Formula & Space group & Case & Functional & Remark & Result \\
\hline
magnesium orthosilicate (Mg2SiO4) & #122 & - & r2SCAN & doubtful & harmonic mean of the directional hole effective masses 3.805 mₑ \\
CoAg2Al2 & R3m & spins ferromagnetic & r2SCAN & - & N(E) within ~0.4 eV of EF 0.353 states/eV per atom; spin polarisation in the vicinity of the Fermi level -15.94 %; maximum site-projected spin moment 1.617 Bohr magnetons \\
Pb4MgSe2Te3 & #107 & - & PBEsol & - & volume 30 A^3/atom \\
IrCo2AgAl4 & #5 & - & BEEF-vdW & doubtful: it includes the strain energy of another functional's geometry & ΔE relative to the R-3m configuration -3.901 meV/atom \\
Ca2ZrSnO6 & #25 & in the unit cell of Pb2ZrSnO6 & r2SCAN+rVV10 & doubtful & harmonic mean of the directional hole effective masses 1.619 mₑ \\
MnPd5Si & #123 & biaxial ε∥ = +3.6%, (001) plane & LDA & - & N(E) within ~0.2 eV of EF 0.333 states/eV per atom; spin polarisation in the vicinity of the Fermi level 23.32 %; maximum site-projected spin moment 3.592 Bohr magnetons; spin-orbit-induced magnetic anisotropy energy (positive for an easy axis) -0.040 meV/atom; magnetocrystalline anisotropy constant K (K > 0 for an easy axis) -0.439 MJ/m³; orbital moment of the most magnetic element 0.025 Bohr magnetons \\
MnCo2Ni & #119 & - & HSE06 & - & magnetic moment 2.0 μ_B/atom \\
NbCr3C4 & #221 & - & PBEsol & - & bulk modulus B 240 GPa \\
Pb2Si2CGe3 & Cmm2 & - & HSE06 & - & N(E) within ~0.2 eV of EF 0.277 states/eV per atom \\
Pb2HfO4 & #139 & at a pressure of 15 GPa & MACE-MPA-0+D3(BJ) (machine-learned potential) & - & elastic stiffness c11 356.5 GPa; elastic stiffness c12 106.8 GPa; elastic stiffness c13 153.5 GPa; elastic stiffness c33 374.3 GPa; elastic stiffness c44 -75.84 GPa \\
TaW7 & #12 & - & HSE06 & - & N(E) within ~0.2 eV of EF 0.272 states/eV per atom; structural energy difference relative to the Immm form -0.19 meV/atom \\
La4SeS3O4 & #8 & at a pressure of 4 GPa & r2SCAN & - & lattice parameter along the a axis 5.911 angstrom; lattice parameter b 13.12 angstrom; c 5.907 angstrom; mass per unit volume 5.764 g/cm³; avg. NN distance rNN 2.293 angstrom; distance from selenium to the closest atom in its first coordination shell 2.218 angstrom \\
Cu4LiAl & #12 & uniaxial [001] strain of +1% & vdW-DF2 & - & volume 14 A^3/atom \\
rock-salt InP & Fm-3m & +2.4% uniaxial strain along [110] & WC & - & N(E) within ~0.2 eV of EF 0.554 states/eV per atom; average vF 7.212 10⁵ m/s \\
Nb4B2TiSe & #187 & - & PBEsol & - & formation energy per atom -0.5 eV per atom \\
YNiCuZn & #160 & uniaxial [11-20] strain of -1% & CHGNet 0.3.0 (machine-learned potential) & - & energy difference ΔE with respect to the unstrained lattice 0.311 meV/atom; tension-positive uniaxial stress -0.567 GPa \\